Computed values

* tetragonal AgKO (space group No. 139): r²SCAN+rVV10 bulk modulus 36 GPa
* MgPd5Sb (space group P4/mmm), (111) surface: DFT (r2SCAN) surface energy 1.44 J/m²